According to r2SCAN+rVV10, Sn adsorbed on free-standing single-layer GaS (remark: such values missed their lab check) has a transition level above valence band (+2/+1) of 0.05 eV, a transition level below conduction band (+2/+1) of 2.76 eV, a transition level relative to the vacuum level (+2/+1) of -6.44 eV, a transition level above valence band (+1/0) of 1.56 eV, a transition level below conduction band (+1/0) of 1.25 eV and a transition level relative to the vacuum level (+1/0) of -4.94 eV.
At the r2SCAN with HSE06 band edges level, Pd_i in wurtzite GaN (remark: a lower state may be missing; less sure for a partly filled d or f shell; the host's gap may be too narrow) shows a transition level above valence band (+2/+1) of 0.83 eV, a transition level below conduction band (+2/+1) of 2.39 eV, a transition level above valence band (+1/0) of 1.20 eV and a transition level below conduction band (+1/0) of 2.01 eV.
According to r2SCAN+rVV10 with spin–orbit coupling, Ti adsorbed on free-standing single-layer InSe (remark: such values missed their lab check) has a transition level above valence band (0/-1) of 2.12 eV, a transition level below conduction band (0/-1) of -0.07 eV and a transition level relative to the vacuum level (0/-1) of -4.12 eV.
According to DFT-HSE06, Se_O in monoclinic HfO2 (Wyckoff 4e, neighbour shell 3 × Hf + 1 × O, d_avg = 2.19 Å) (remark: the host's gap may be too narrow) has a transition level above valence band (+4/+2) of 1.58 eV, a transition level below conduction band (+4/+2) of 4.10 eV, a transition level above valence band (+2/0) of 2.26 eV and a transition level below conduction band (+2/0) of 3.42 eV.
According to r2SCAN with HSE06 band edges, P_Li in ferroelectric LiNbO3 (remark: the host's gap is unsure) has a transition level above valence band (+4/+2) of 3.82 eV and a transition level below conduction band (+4/+2) of 1.21 eV.
At the HISS level, a vacancy of C next to a vacancy of C in 4H-SiC (space group P63mc) (on the hexagonal site of C and the quasi-cubic site of C, net spin 0 μB at charge +2 and 1 μB at charge +1) (remark: this method missed its lab check) shows a transition level above valence band (+2/+1) of 1.60 eV and a transition level below conduction band (+2/+1) of 2.08 eV.
According to DD-RSH-CAM, Sb_Sc in ordered Sc0.125Al0.875N (space group Cm, #8) (ordered phase of the alloy) has a transition level above valence band (+2/0) of 4.07 eV and a transition level below conduction band (+2/0) of 1.94 eV.
At the HSE06 + a hydrogenic model with r2SCAN's band mass level, H_i in β-MoSi2 (space group P6222, #180) (remark: an unsure finite-size correction; this method missed its lab check) shows a transition level above valence band (+1/0) of 0.54 eV and a transition level below conduction band (+1/0) of 0.00 eV.
According to r2SCAN+rVV10 with spin–orbit coupling, B on N's site beside a vacancy of N in free-standing monolayer h-BN (remark: such values missed their lab check) has a transition level above valence band (+1/0) of 0.61 eV, a transition level relative to the vacuum level (+1/0) of -5.43 eV, a transition level above valence band (0/-1) of 3.49 eV and a transition level relative to the vacuum level (0/-1) of -2.55 eV.
According to DFT-r2SCAN, vanadium at the Si position in beta-Si3N4 (M_tot = 2 μ_B at q = -1, M_tot = 3 μ_B at q = -2) (remark: this method missed its lab check) has a transition level above valence band (-1/-2) of 4.53 eV and a transition level below conduction band (-1/-2) of 0.45 eV.
According to DD-RSH-CAM, Mn on Ta's site in B-Ta2O5 (space group C2/c) (remark: less sure for a partly filled d or f shell; a charge may not be stable; this method missed its lab check) has a transition level above valence band (0/-1) of 2.10 eV, a transition level below conduction band (0/-1) of 3.55 eV, a transition level above valence band (-1/-2) of 2.13 eV and a transition level below conduction band (-1/-2) of 3.53 eV.
According to DD-RSH-CAM, B_i in ZrO2 (space group Pca21, #29) (remark: a lower state may be missing; this method missed its lab check) has a transition level above valence band (+3/-1) of 4.88 eV and a transition level below conduction band (+3/-1) of 1.59 eV.